A sheet of BN [Fmm2] (3 layers) was studied in PBE0@PBE, where its EA equals 1.01 eV. Experiment gives BN (cubic, F-43m) an electron affinity of -0.3 eV.

Within PBEsol, an isolated sheet of Al₅GaSe₆ (remark: doubtful) is found to have an EA of 3.78 eV.

Within LDA, the (100) surface of HfSnO4 [Cmmm] (6.8 Å film) is found to have an EA of 6.33 eV.

An isolated sheet of SnPtS₄ [P2/m] (2 layers) was studied in HSE06@PBE, where its EA equals 4.64 eV.